Computed values

Crystal; Symmetry; System; Method; Remark; Result
MgScZnGa intermetallic; Pmmm, no. 47; -; HSE; -; bulk modulus 69 GPa
InAgTe2O8; C2/m, no. 12; biaxial ε∥ = +1.5%, (001) plane; HSE; -; "lattice constant a 9.224 Å; lattice constant b 5.991 Å; lattice constant c 7.752 Å; density 4.719 g/cm³; mean distance to the nearest neighbour 1.867 Å; shortest distance from Te to its first shell of neighbours 1.788 Å"
ordered Hf0.5Zr0.5O2; Cmmm, no. 65; -; PET-OMAD-S (machine-learned potential); -; volume 12.5 Å³/atom
scandium titanium nitride ScTiN; P-6m2, no. 187; -; GGA-PBEsol; without LO-TO splitting; highest zone-center phonon frequency 621 cm-1
TiW4 intermetallic; R-3m, no. 166; -; EAM (force field); -; lowest optical phonon at the zone centre (negative if imaginary) 136.6 cm⁻¹
Sr3CdIn6O12Te; R3m; -; GGA-PBEsol; -; formation energy -1.67 eV/atom
PtPd intermetallic; Pmmn, no. 59; -; GGA-PBEsol; -; bulk modulus 248 GPa
Zn4Te3O; P-43m, no. 215; -; HSE; -; lowest optical phonon at the zone centre (negative if imaginary) 64.32 cm⁻¹